Simulation summary

tetragonal NbSn2 (I4/mmm, no. 139) by DFT (r2SCAN) => E_form -0.06 eV/atom
tetragonal LaGaAl3 (I4mm, no. 107) by OFR2 => E_form -0.47 eV/atom
orthorhombic Ge5C (Imm2, no. 44) by r2SCAN-L => density of states within about 0.4 eV of the Fermi energy 0.066 states/eV per atom
monoclinic RbC2O2 (C2/m, no. 12) by DFT-PBEsol => E_form -1.09 eV/atom
tetragonal K2NaZnF6 (I4/m, no. 87) by DFT-PBEsol => E_form -2.40 eV/atom
Al3Zr (P4/mmm) by DFT (r2SCAN) => density of states within about 0.2 eV of the Fermi energy 0.688 states/eV per atom, Fermi velocity averaged over the Fermi surface 4.509 10⁵ m/s
HfWGa (Imma) by DFT-PBEsol => E_form -0.27 eV/atom
orthorhombic MnFe2 (Cmcm, no. 63), biaxial ε∥ = -2.4%, (100) plane by PET-OMat-S (machine-learned potential) => minimum optical phonon frequency ω_min at the Γ point (imaginary modes negative) 168.9 1/cm
tetragonal VPd5Zn (P4/mmm, no. 123) by hybrid DFT (HSE06) (remark: without LO-TO splitting) => highest-frequency Γ mode without LO–TO splitting 253 1/cm
tetragonal ordered Sn0.25Ge0.75O (I4mm, no. 107) by hybrid DFT (HSE06) (remark: doubtful: it includes the strain energy of another functional's geometry) => excess enthalpy over a mechanical mixture of P4/nmm SnO and P4/nmm GeO 5.257 meV/atom
orthorhombic ZnSbTe (Pmn21, no. 31) by DFT (r2SCAN) => ρ 6.514 g/cm^3, average nearest-neighbor distance ⟨dNN⟩ 2.777 Å, cell parameter a 3.959 Å, lattice parameter b 5.749 Å, c-axis length 7.051 Å, Zn-site bond length averaged over the 6 nearest neighbours 2.832 Å
rhombohedral In5P2As2Sb (R3m, no. 160) by r2SCAN+SOC => E_form -0.33 eV/atom